Calculated properties

Compound  Symmetry  Method  Result
Sr2Ag6Sn  No. 164  r2SCAN  bandwidth of hyperbolic dispersion 0.00 eV; mean interband ε″ (800–2500 nm) 45
In5Se  No. 12  r2SCAN  elastic constant C46 4.2 GPa